- β-InSe, atomically thin sheet, 1L nanosheet: HSE06@PBE E_vac − E_VBM 6.4 eV
- rhombohedral Al4GaN5 (#160), O-on-N substitution (O_N) (site 1 of 5), with 20% oxygen: PBEsol (remark: doubtful: the moment doesn't fit the electron count, so bands are partly filled on this k-mesh) cell spin magnetic moment 0.531 μ_B, largest local spin magnetic moment μ_spin 0.141 μ_B
- As2Se3, neutral As vacancy (3-fold site) in a sheet, 30-atom cell: PBE calculated widest gap in the density of states around EF 0.686 eV, calculated occupied-unoccupied gap 0.000 eV
- monoclinic CdO3Sn2 (#12), (1 0 0) facet, 9.1 Å thick layer: PBE0@PBE calculated bandgap 3.0 eV
- orthorhombic CrN3Ti2 (#71), (0 0 1) facet, 4.4 Å thick layer: PBEsol average nearest-neighbor distance 2.026 Å, distance between the top and bottom atomic planes of the slab 2.902 Å, shortest interatomic distance d_min 1.982 Å
- rhombohedral C2SiTi (#160), (11-20) facet, 8.0 Å thick layer: PBE calculated bandgap 0.7 eV
- WMoO6 (P4/nmm), N substituting for O (next to 1 W), 1 in 24: B3LYP calculated widest gap in the density of states around EF 0.524 eV, calculated occupied-unoccupied gap 0.000 eV, cell spin magnetic moment 1 μ_B, largest local spin magnetic moment μ_spin 0.609 μ_B
- diamond-cubic Ge (Fd-3m), (001) surface, 10.0 Å film, hydrogen-capped: SCAN surface energy γ relative to the bulk crystal and gas-phase H2 0.680 J m⁻²
- monoclinic Ge3N8Si3 (#9): PBE calculated widest gap in the density of states around EF 3.076 eV, calculated occupied-unoccupied gap 3.076 eV
- orthorhombic MoN2Ti3 (#44), (0 1 0) facet, 8.3 Å thick layer: PBEsol electronic density of states near the Fermi level (within about 0.2 eV) 0.870 states/eV per atom
- wurtzite BP, (11-20) facet, 11.2 Å thick layer: PBE average nearest-neighbor distance 1.925 Å, distance between the top and bottom atomic planes of the slab 9.707 Å, shortest interatomic distance d_min 1.864 Å
- layered LiO2Ti, (11-20) facet, 8.6 Å thick layer: PBEsol calculated bandgap 0.0 eV
- triclinic GaIn3S3Se3 (#1): LDA (remark: doubtful) electronic density of states near the Fermi level (within about 0.4 eV) 0.024 states/eV per atom
- alpha-GaGeTe, atomically thin sheet, 1L nanosheet: HSE06 calculated bandgap 1.6 eV
- hexagonal MoN2Ti (#194): PBE lattice parameter a 2.862 Å, lattice parameter c 11.17 Å, theoretical density 7.200 g/cc, average nearest-neighbor distance 2.154 Å, shortest interatomic distance d_min 2.145 Å
- 2H delafossite AgCoO2, (11-20) facet, 7.2 Å thick layer: r2SCAN E_vac − E_VBM 4.7 eV
- orthorhombic HfO8Zr3 (#21): PBEsol (remark: doubtful) directional harmonic mean hole mass ⟨1/mh*⟩⁻¹ 1.155 m_0
- CrB (Cmcm), (001) surface, 5.8 Å film: r2SCAN net magnetic moment μ 0.4 μB per atom
- GeNi2Si, (010) slab, around 12 Å in thickness, indices relative to the ordered structure's axes: PBE lattice parameter a 3.453 Å, b 5.247 Å, average nearest-neighbor distance 2.305 Å, thickness d from the bottommost to the topmost atom 9.990 Å
- rutile O2Ti, (1 0 0) facet, 4.6 Å thick layer: r2SCAN electron affinity χ 4.7 eV; vs measured: O2Ti (rutile, P42/mnm): electron affinity 4 eV
- tetragonal FeLiP (#129), Co-on-Fe substitution (Co_Fe), 1 out of 8: r²SCAN+rVV10 electronic density of states near the Fermi level (within about 0.4 eV) 0.411 states/eV per atom
- rutile HfO2 (P42/mnm), (100) surface, 4.9 Å film: PBEsol electron affinity χ 3.5 eV; vs measured: HfO2 (phase not stated): electron affinity 2.7 eV
- trigonal AsMo4S2Te5 (#156), two widely spaced dopants: LDA (remark: doubtful: it includes the strain energy of another functional's geometry) binding energy Eb of the defect pair (negative for attraction) 0.330 eV
- Al2In2Sb3N (Cmm2): MACE-MPA-0 (machine-learned potential) (remark: doubtful: it relaxed to a cell whose proportions differ from the given one's by over 8%) Voigt–Reuss–Hill shear modulus 15.60 GPa, polycrystalline Young's modulus (Hill) 42.66 GPa, max. Γ phonon freq. (computed cell) 536.6 cm^-1, In4Sb3N–Al4Sb3N mixing energy (P-43m endmembers as reference) -10.27 meV/atom